DFT results

substrate-free HfO$_2$ film 6 cation layers thick, cut parallel to the (010) plane of the non-polar Pbcn crystal, H$_2$O adsorbed on both surfaces at 1 per 25 Å² each, indexed to lattice parameters 4.9, 5.7 and 5.2 Å / HSE06 on r²SCAN+rVV10 geometries (remark: the same calculation in r2SCAN+rVV10 missed its lab check; it may have no barrier to the lower form; only metastable) / surface energy (mean of both faces, relative to the crystal and free H2O at 0 K) 0.64 J/m² / total-energy change on adsorption per H$_2$O added to the pristine slab (negative if stabilizing) -1.228 eV
free-standing (001) slab of tetragonal (P42/nmc) Hf$_{0.5}$Zr$_{0.5}$O$_2$ with 6 cation layers, indexing cell 3.6 × 3.6 × 5.2 Å, alternate-plane Hf/Zr order, adsorbate per face: 1 O as peroxide per 26 Å² / HSE06 on r²SCAN+rVV10 geometries (remark: not checked against measurements; it may have no barrier to the lower form; only metastable) / surface energy (mean of both faces, relative to the crystal and free O2 at 0 K) 1.45 J/m² / formation energy relative to monoclinic P21/c bulk and gas-phase O$_2$ at 0 K 510.2 meV per cation / absolute difference in E$_{vac}$ between the top and bottom surfaces 0.00 eV
a free-standing (100) film of 6 cation layers cut from α-PbO2-type (Pbcn) GeO2, indexed on a 4.3 × 5.3 × 4.8 Å cell, with 1 HF taken up on each face per 25 Å² cell / one-shot HSE06 on r²SCAN+rVV10 orbitals and geometries (remark: not checked against measurements) / surface energy (mean of both faces, relative to the crystal and free HF at 0 K) 0.35 J/m² / total energy referenced to the bulk P42/mnm rutile phase and isolated HF molecules (T = 0 K) 207.2 meV per cation / bulk transformation energy from rutile (P42/mnm) to the polymorph from which the slab was cut 115 meV per cation / total-energy change on adsorption per HF added to the pristine slab (negative if stabilizing) -2.052 eV
a free-standing (210) film of 4 cation layers cut from brookite (Pbca) TiO2, indexed on a 9.2 × 5.4 × 5.1 Å cell, with 4 H2O taken up on each face per 73 Å² cell / r²SCAN+rVV10 (remark: this method missed its lab check) / surface energy (mean of both faces, relative to the crystal and free H2O at 0 K) -0.04 J/m² / total-energy change on adsorption per H$_2$O added to the pristine slab (negative if stabilizing) -1.302 eV
unsupported (10-11) film of hexagonal (P-3m1) La$_2$O$_3$, 6 cation layers thick, indexed using lattice parameters 3.9, 3.9 and 6.1 Å, 2×1 simulation cell, 5 H$_2$O per 55 Å² added to each of the two surfaces / LDA on r²SCAN+rVV10 geometries (remark: the same calculation in r2SCAN+rVV10 missed its lab check) / surface energy (mean of both faces, relative to the crystal and free H2O at 0 K) -1.16 J/m² / total-energy change on adsorption per H$_2$O added to the pristine slab (negative if stabilizing) -1.692 eV
a free-standing (001) film of 6 cation layers cut from polar orthorhombic (Pca21) ZrO2, polar axis c, 1×2 cell, with 1 × (O²⁻ added on the positive face and O²⁻ taken off on the negative face) per 53 Å² cell / r²SCAN+rVV10 (remark: not checked against measurements; it may have no barrier to the lower form; only metastable) / surface energy (mean of both faces) 2.11 J/m² / energy difference E − E$_m$ (m: bulk monoclinic P21/c phase) 620.1 meV per cation / excess energy over the most stable geometry identified for the same slab 48 meV per cation / E$_{vac}$(P+ face) − E$_{vac}$(P− face) -0.55 eV
unsupported ZnO(100) film (NaCl structure, Fm-3m, 8 cation layers), 2×2 supercell, 2 HF adsorbed on each surface per 36 Å² cell / r²SCAN+rVV10 (remark: not checked against measurements) / surface energy (mean of both faces, relative to the crystal and free HF at 0 K) -0.19 J/m² / excess energy over bulk wurtzite (space group P63mc) and isolated HF at 0 K 120.7 meV per cation / energy of the crystal that it was cut from relative to the bulk wurtzite (P63mc) phase 148.0 meV per cation / total-energy change on adsorption per HF added to the pristine slab (negative if stabilizing) -1.445 eV